Simulation summary

hexagonal GaS (P63mc) | MS2 | theoretical E_g 1.86 eV; vs experiment: GaS (phase not stated): band gap 2.5 eV (indirect, bulk)
Ge3Si (P-4m2), (100) surface, 9.9 Å film, hydrogen-capped | HSE03 | theoretical E_g 1.50 eV
tetragonal TiTaNb2C4 (110) (P4mm), 11.1 Å film | DFT-PBEsol | theoretical E_g 0.00 eV
Mg2ZnO3 (I4/mmm), (001) surface, 19.0 Å film | DFT-PBE | theoretical E_g 2.19 eV